PBEsol on HSE06 geometries gives a pair made of a nitrogen dopant on an oxygen site and a silver dopant on a zinc site in wurtzite zinc oxide (P6₃mc) (charge +3, spin 1/2, about Cs symmetry, nucleus: Zn with 4 O at 1.91 to 2.00 Å, 4.39 Å from the atom with the most spin, mean of 2 alike) (remark: the isotropic part lacks core polarization) an a_iso(⁶⁷Zn) of 0.45 MHz and a ⁶⁷Zn anisotropic hyperfine constant b (A∥ = a + 2b) of 0.07 MHz.